Calculated properties

a-SiO2 (4.1 OH/nm²), band of the antisymmetric Si-O stretch of OH bonded to Si (mixed with the bend of OH bonded to Si; motion of the slab's own bonds; one mode per cell) at the reacting site after the step O-H* + SiMe3Cl → O-SiMe3* + HCl, computational cell 1.5 nm² in area; r2SCAN+rVV10 (remark: such values missed their lab check in r2SCAN+rVV10; one small patch, and a learned potential made the glass; the product may have lower forms); harmonic wavenumber 1041 cm-1; harmonic wavenumber with D in place of H 1002 cm-1
wurtzite gallium(III) nitride (P63mc), hydrogen–iron complex (H_i–Fe_Ga), charge +1, C3v symmetry, local vibrational mode: the 3rd highest of 3, mostly of atoms other than the defect's H, in a phonon gap; PBEsol at r2SCAN's lattice (remark: its lab check passed, but had no case like this); harmonic wavenumber 463 cm-1
(NH2 + H)/Si(100)-(2×1) with one pair on every dimer and all pairs oriented alike along the row, band of the rock of NH2 bonded to Si (4 modes per cell) at the reacting site before the step N-H* + MoO2Cl2 → N-MoO2Cl* + HCl, computational cell 1.2 nm² in area; r2SCAN+rVV10; harmonic wavenumber (intensity-weighted mean) 863 cm-1; harmonic wavenumber with D in place of H 654 cm-1
β-Si3N4(0001) with 6.0 NH2 and 6.0 NH per nm², band of the twist of NH2 bonded to two Si (one mode per cell) at the reacting site after the step N-MoCl4* + NH3 → N-MoCl3(NH2)* + HCl (earlier: MoCl5 binds at N-H and loses Cl as HCl; one surface proton had also moved), 1.5 nm² cell; rev-vdW-DF2 (remark: such values missed their lab check in r2SCAN+rVV10; the product may have lower forms); harmonic wavenumber 1131 cm-1
α-Al2O3(0001) (hydroxylated, bridging OH: 15.3 nm⁻²), band of the bend of OH bonded to two Al and Hf (the 2nd highest in wavenumber of 3 such; one mode per cell) at the reacting site after the step O-H* + Hf(MeCp)2Me(OMe) → O-Hf(MeCp)2(OMe)* + CH4, computational cell 1.4 nm² in area; DFT (PBEsol) (remark: such values missed their lab check in r2SCAN+rVV10; the product may have lower forms); harmonic wavenumber 1064 cm-1
monoclinic hafnium dioxide (P21/c), strontium–nitrogen complex (Sr_Hf–N_O), charge +2, at a 3-fold site of O, C1 symmetry, local vibrational mode: the 2nd highest of 2; PBEsol at r2SCAN's lattice (remark: its lab check passed, but had no case like this); harmonic wavenumber (96-site cell, one k-point) 853 cm-1
4H-SiC(0001) with one Si–H bond at every outermost Si atom, band of the antisymmetric Mo-O stretch of O bonded to Mo (one mode per cell) at the reacting site after the step Si-H* + MoO2Cl2 → Si-MoO2Cl* + HCl, computational cell 1.0 nm² in area; r2SCAN+rVV10 (remark: the product may have lower forms); harmonic wavenumber 986 cm-1; harmonic wavenumber with D in place of H 986 cm-1
AlN(0001) surface with 75% of the surface Al sites terminated by NH2 and 25% by NH3, band of the umbrella of NH3 bonded to Al (3 modes per cell), computational cell 1.0 nm² in area; r2SCAN+rVV10 (remark: the slab has an unscreened polarization field); harmonic wavenumber (intensity-weighted mean) 1273 cm-1; harmonic wavenumber with D in place of H 966 cm-1
bare Ru(0001), band of the in-plane vibration of H bonded to three Ru (the higher in wavenumber of 2 such; one mode per cell) at the reacting site before the step NMe2* + H* → HNMe2 (earlier: HNMe2 dissociates at a bond to H), 1.0 nm² cell; rev-vdW-DF2 (remark: such values missed their lab check in r2SCAN+rVV10); harmonic wavenumber 836 cm-1
hydroxylated MgO(111), with 13.1 bridging OH per nm², band of the O-H stretch of weakly hydrogen-bonded OH bonded to three Mg and Mo (2 modes per cell) at the reacting site after the step O-H* + MoO2Cl2 → O-MoO2Cl* + HCl, computational cell 0.9 nm² in area; rev-vdW-DF2 (remark: such values missed their lab check in r2SCAN+rVV10; the product may have lower forms); harmonic wavenumber (intensity-weighted mean) 3623 cm-1
InGaZnO4 (IGZO) (P2/m), oxygen–aluminum complex (O_i–Al_Ga), Ga and Zn ordered in rows, charge 0, Cs symmetry, local vibrational mode: the 2nd highest of 2, shared by the defect's O and Al; PBEsol at r2SCAN's lattice (remark: its lab check passed, but had no case like this; may lie within the host's longitudinal optical band); harmonic wavenumber 690 cm-1
bare GaAs(110), band of the Hf-Cl stretch of Cl bonded to Hf (the higher in wavenumber of 2 such; one mode per cell) at the reacting site after the step HfCl4 → HfCl3* + Cl*, computational cell 1.4 nm² in area; r2SCAN+rVV10 (remark: the product may have lower forms); harmonic wavenumber 409 cm-1